r²SCAN on r²SCAN+rVV10 geometries run on clean Ge(100)-p(2×2) with buckled dimers, surface Ge atom (bonded to 3 Ge, and to O of the adsorbate; 0.5 Å below the adsorbate-free surface's top heavy atom) beside intact adsorbed MoO2Cl2, at a coverage of 0.78/nm² finished: initial-state Bader charge of Ge (no core hole) = 0.39 e, q_Bader(Ge) with the core hole (hole charge included) = 0.20 e